Calculated properties

| Formula | Space group | Case | Functional | Remark | Hole mass (harmonic mean over directions) [m_e] |
|---|---|---|---|---|---|
| ordered InSe0.75S0.25 | Cm | atomically thin sheet, 2L | r2SCAN+D3(BJ) | doubtful | 3.260 |
| La2YH6F3 | R-3m | - | r2SCAN | doubtful | 0.312 |
| Al2SeS | P63mc | - | optB88-vdW | - | 0.517 |
| MoSSe | Pm | atomically thin sheet, 2L | PBE+D3(BJ) | - | 0.991 |
| Lu2ScTaO7 | Ama2 | - | r2SCAN | - | 1.732 |
| Sn2Ge4Se3Te3 | Cm | - | r2SCAN | - | 0.071 |
| YNbO4 | P2/c | - | RPBE | - | 1.775 |
| HfSi2GeO8 | P-1 | - | r2SCAN | - | 1.562 |